First-principles data

Task: estimate the DFT-LDA result for InB4P3N2 (R3m).
Answer: density of electronic states g(E) within roughly 0.2 eV on either side of the Fermi level 0.128 states/eV per atom

Q: What does OFR2 give for Mo₂Nb₂CN (P3m1)?
A: The density of electronic states g(E) within roughly 0.2 eV on either side of the Fermi level is 0.519 states/eV per atom.

Q: What does HISS give for Zr6C (P-31m)?
A: The density of electronic states g(E) within roughly 0.2 eV on either side of the Fermi level is 0.462 states/eV per atom, the isotropic shear modulus μ (Hill approximation) is 71.09 GPa, the E_Hill is 176.0 GPa, the elastic tensor component C11 is 208.6 GPa, the elastic tensor component C12 is 68.66 GPa and the elastic tensor component C13 is 59.04 GPa.

Task: estimate the HSE06 hybrid DFT result for TiAg₅ (P4/mmm).
Answer: density of electronic states g(E) within roughly 0.2 eV on either side of the Fermi level 0.348 states/eV per atom, DOS spin polarization near EF 9.42 % and maximum site-projected spin moment 1.189 μB

Q: What does vdW-DF2 give for A15 Nb₃Si (under biaxial strain of +2.4% in the (111) plane)?
A: The density of electronic states g(E) within roughly 0.2 eV on either side of the Fermi level is 1.326 states/eV per atom.

Task: estimate the r2SCAN meta-GGA result for ZrPd₂Cu (I4/mmm) ((110) in-plane biaxial strain of -4.5%, no out-of-plane cell relaxation).
Answer: density of electronic states g(E) within roughly 0.2 eV on either side of the Fermi level 0.355 states/eV per atom, ⟨vF⟩ 5.581 10⁵ m/s, ΔE vs. the undeformed cell 93.10 meV per atom and average in-plane normal stress (+ tensile, − compressive) -23.72 GPa

Task: estimate the DFT-LDA result for titanium monoselenide (TiSe) (P-6m2).
Answer: density of electronic states g(E) within roughly 0.2 eV on either side of the Fermi level 0.206 states/eV per atom and ⟨vF⟩ 2.316 10⁵ m/s

Q: What does GGA-PBEsol give for MnP-type tungsten phosphide (Pnma)?
A: The density of electronic states g(E) within roughly 0.2 eV on either side of the Fermi level is 0.403 states/eV per atom.

Q: What does GGA-PBEsol give for HfInTe₂ (R-3m) (in the HfInSe₂ lattice)?
A: The density of electronic states g(E) within roughly 0.2 eV on either side of the Fermi level is 0.427 states/eV per atom and the ⟨vF⟩ is 7.303 10⁵ m/s.

Task: estimate the GGA-PBEsol result for AgSO4 (I-4) (remark: doubtful: a missing or small moment may come from starting with too little spin, or none).
Answer: density of electronic states g(E) within roughly 0.2 eV on either side of the Fermi level 0.619 states/eV per atom

Task: estimate the GGA-PBEsol result for NiAg₃Cu₄ (P2/m).
Answer: density of electronic states g(E) within roughly 0.2 eV on either side of the Fermi level 0.404 states/eV per atom, isotropic shear modulus μ (Hill approximation) 49.30 GPa, E_Hill 133.4 GPa, Poisson's ratio from the Hill-averaged bulk and shear moduli 0.353, longitudinal wave velocity of the polycrystalline aggregate 4.664 km/s and transverse wave speed cT in a polycrystalline solid 2.223 km/s

Q: What does optB88-vdW give for NbRu₃ (I4/mmm) (uniaxial strain ε = -2.4% along [001])?
A: The density of electronic states g(E) within roughly 0.2 eV on either side of the Fermi level is 1.127 states/eV per atom, the ⟨vF⟩ is 4.245 10⁵ m/s, the ΔE vs. the undeformed cell is 7.099 meV per atom and the uniaxial tensile stress (negative in compression) is -5.741 GPa.

Q: What does HSE06 hybrid DFT give for CaAgO2 (P4/mmm)?
A: The density of electronic states g(E) within roughly 0.2 eV on either side of the Fermi level is 0.229 states/eV per atom and the ⟨vF⟩ is 8.381 10⁵ m/s.

Q: What does HSE06 hybrid DFT give for Zr₆RuSe (P-1)?
A: The density of electronic states g(E) within roughly 0.2 eV on either side of the Fermi level is 0.434 states/eV per atom.

Q: What does DFT-LDA give for TiCo2As2 (P-3m1) (+0.5% uniaxial strain along [1-100])?
A: The density of electronic states g(E) within roughly 0.2 eV on either side of the Fermi level is 0.871 states/eV per atom.

Task: estimate the GGA-PBEsol result for BaSnBi₂ (Cmcm) (under biaxial strain of +3% in the (100) plane).
Answer: density of electronic states g(E) within roughly 0.2 eV on either side of the Fermi level 0.475 states/eV per atom, ΔE vs. the undeformed cell 7.781 meV per atom and average in-plane normal stress (+ tensile, − compressive) 1.180 GPa